Calculated properties

Compound  Case  Functional  Remark  Log10 of the rate constant in cm³ molecule⁻¹ s⁻¹ (100 °C, high-pressure limit)  Log10 of the rate constant in cm³ molecule⁻¹ s⁻¹ (200 °C, high-pressure limit)  Log10 of the rate constant in cm³ molecule⁻¹ s⁻¹ (300 °C, high-pressure limit)  Log10 of the rate constant in cm³ molecule⁻¹ s⁻¹ (400 °C, high-pressure limit)
the gas-phase reaction MoO2(acac)2 + cyclo[NHSiH2NHSiH2] → MoO(cyclo[NSiH2NHSiH2])(acac)2(OH)  second reactant: a molecular model of a silazane ring of two Si; surface modeled: silicon nitride; acac: acetylacetonate  transition-state theory with Eckart tunneling on ωB97M-V//ωB97X-D3(BJ)  not checked against measurements; a structure keeps a stray imaginary mode  -33.4  -30.0  -27.6  -25.9
MoH2Cl2 + BH3 → MoH3Cl + BH2Cl (gas-phase ligand exchange)  -  transition-state theory with Eckart tunneling on PW6B95-D3(BJ)//ωB97X-D3(BJ)  not checked against measurements; in ωB97M-V at 300 °C it's limited by the products' separation, so only an upper bound; overstated, as the saddle lies below the reactants; the pair may be trapped as a complex  -16.5  -14.9  -13.8  -13.0